DFT results

* Zn3NdP3 in P63/mmc: DFT-PBE mass density 5.05 g cm⁻³, D(EF) 0.02 per eV per atom
* IrRhNb in Pnma, ISPIN = 1: DFT-r2SCAN mass density 14.15 g cm⁻³, atomization energy per atom 6.90 eV per atom, D(EF) 0.65 per eV per atom
* MnGeTe3 in R3m: r²SCAN+rVV10 mass density 6.30 g cm⁻³, formation energy ΔEcp relative to the most competing phases 11 meV atom⁻¹, atomization energy per atom 3.27 eV per atom, D(EF) 0.34 per eV per atom
* Cr3MoO8 in P2: r²SCAN+U mass density 5.26 g cm⁻³, formation energy ΔEcp relative to the most competing phases 20 meV atom⁻¹